First-principles data

ScTiCu4InGa (#123) was studied in r2SCAN, where its density of states within about 0.4 eV of the Fermi level equals 0.592 states/eV per atom.

Within r2SCAN+rVV10, ordered Ta0.75Nb0.25Ni4Al (#215) (remark: doubtful: the cell and its end members may not have kept one structure) is found to have an energy of mixing from NbNi4Al and TaNi4Al in the F-43m structure of -0.179 meV/atom.

The (11-20) surface of CsPtF6 (R-3m) (4.0 Å film) was studied in BLYP, where its work function equals 7.28 eV.

Within PBEsol+D3, K2TeI2Br2 (Fmmm) is found to have a formation energy of -1.37 eV/atom.

Within PBEsol, Cs5F4Cl (C2/m) is found to have a formation energy of -2.51 eV/atom.

Ca4PdN2 (#63) was studied in HSE06 (remark: doubtful), where its calculated widest gap near the Fermi level equals 0.828 eV and its calculated gap between filled and empty levels equals 0.828 eV.

Within r2SCAN+rVV10, Xe_i⁰ in RaMnTeO6 (#149) (27-atom cell) is found to have a net spin moment of the cell of 9 μB and a largest spin moment on one atom of 2.600 μB.

Within AM05, the (10-10) face of CaY2Cu6 (#191) (12.5 Å film) (remark: doubtful: it includes the strain energy of another functional's geometry) is found to have a surface energy of 1.65 J/m2.

Va_Cd⁰ in CdZn2STe2 (#156) (24-atom cell, from the pure elements) was studied in r2SCAN+D3(BJ)-ATM, where its formation energy equals 3.35 eV.

RuNi8 (#139) was studied in HSEsol, where its net magnetic moment equals 0.98 μB/atom.

Within Stillinger-Weber (force field), the (010) face of ordered CdS0.5Te0.5 (#26) (15.0 Å film) is found to have a surface energy of 0.56 J/m2.

Al_i⁰ in La3CdAlS7 (#173) (24-atom cell, from the pure elements) was studied in r2SCAN, where its formation energy equals 2.71 eV.

Within r2SCAN+rVV10, FeNiTi2O6 (#146) is found to have a largest spin moment on one atom of 3.705 μB.

Within PBEsol, ordered Zn0.125Hg0.875Se0.5Te0.5 (#156) is found to have a calculated band gap of 0.00 eV.

The (101) face of Mg5Y (#123) (6.7 Å film) was studied in TM, where its calculated band gap equals 0.00 eV.

KRb4AuO2Te (#123) was studied in MACE-MPA-0 (machine-learned potential), where its elastic Debye temperature equals 167.8 K.